First-principles data

α-cristobalite SiO2(101) with 4.9 single silanols per nm², Br atom (in Br2Sb; bonded to Sb; one of 2 alike) of the adsorbed product of the step O-H* + SbBr3 → O-SbBr2* + HBr, coverage 0.61 per nm²; PBEsol ΔSCF on r²SCAN+rVV10 geometries (remark: not checked against measurements; the product may have lower forms; less sure, as electrons probably drifted into a level that the hole pulls down); EB(Br 3d5/2) − EB(Br 3d5/2, Br bonded to Sb in SbBr3 gas) -0.96 eV
monoclinic HfO2 [P21/c], C on O's site next to Sn on Hf's site, in its lowest form at each charge; DFT (r2SCAN) (remark: its two charges lie on unlike sites or axes; not checked against measurements); (2-/2+) transition level above the valence band 2.14 eV; pressure coefficient of the (+2/-2) transition level relative to the valence band maximum 9 meV/GPa; shift per unit pressure of the (+2/-2) trap depth measured from the conduction band edge, EC − ET -4 meV/GPa